Simulation summary

crystal  space group  functional  result
MgNi2Ga2  P4/mbm  r²SCAN  magnitude of e²qQ/h at the Ni site 11.0 MHz; highest NQR transition frequency for Ni 5.83 MHz; electric field gradient Vzz at Ga -3.13 ×10²¹ V/m²; (Vxx − Vyy)/Vzz at the Ga site 0.23; magnitude of e²qQ/h at the Ga site 13.0 MHz; highest NQR transition frequency for Ga 6.54 MHz
Cu6SnO8  Fm-3m, no. 225  r²SCAN  bulk/shear modulus ratio 3.63; longitudinal sound velocity 6.14 km/s; transverse acoustic velocity 2.76 km/s; average sound velocity 3.11 km/s; characteristic Debye temperature Θ 396 K; minimum lattice thermal conductivity κ_min 1.2 W/m-K